Calculated properties

We ran DD-RSH-CAM on an interstitial Ni atom in fluorite ceria (remark: this charge state isn't settled) and found that its nearest-neighbour distance d_NN of Ni (neighbour: O), charge +6 is 2.00 Å, its nearest-neighbour distance d_NN of Ni (neighbour: O), charge +5 is 1.90 Å, its nearest-neighbour distance d_NN of Ni (neighbour: O), charge +2 is 2.15 Å and its nearest-neighbour distance d_NN of Ni (neighbour: O), charge 0 is 2.02 Å.